1. (010) Hf₃Ti₂In surface [Cmmm], thickness t = 19.8 Å: DFT (PBEsol) work function Φ 4.12 eV
2. La₂ZnVO₆ [R3̄]: r2SCAN meta-GGA largest local spin magnetic moment μ_spin 0.834 μB